First-principles data

Task: estimate the rVV10 result for a neutral vacant Te site (site 3 of 5) in Bi3SbSTe5 (space group Cm, No. 8) (30-site supercell).
Answer: mean outward NN displacement Δr around the defect -0.121 Å and largest displacement magnitude among host-lattice atoms 0.133 Å

Q: What does PBEsol+DMFT give for FePt3 (space group P63/mmc, No. 194)?
A: The highest long-lived on-site d-electron moment in the paramagnetic (PM) phase is 2.891 μB and the largest instantaneous d-shell magnetic moment is 3.036 μB.